[r2SCAN] CoPt₂Ni₂ (space group Imm2), (010) facet, thickness t = 7.2 Å: net magnetic moment = 0.9 μB per atom
[PBEsol] FeCo₃, (001)-oriented slab, roughly 8 Å in thickness, corresponding to a {111} face of the cubic parent: net magnetic moment = 1.9 μB per atom
[PBEsol] Fe₂CoPd (space group P4/mmm), (110) facet, thickness t = 3.8 Å: net magnetic moment = 2.0 μB per atom
[PBEsol] ferric niobate (FeNbO₄) (space group Cmmm) (remark: not the ground state): net magnetic moment = 0.8 μB per atom
[PBE] Fe₂CoNi (space group Pmmm), (110) facet, thickness t = 8.2 Å: net magnetic moment = 1.9 μB per atom
[PBEsol] CrFeSb₂ (space group P3̄m1): net magnetic moment = 0.6 μB per atom
[PBEsol] D03 Mg₃Pr (remark: not the ground state): net magnetic moment = 0.6 μB per atom
[PBEsol] MgNiF₄ (space group Cmmm), (100) facet, thickness t = 9.9 Å: net magnetic moment = 0.3 μB per atom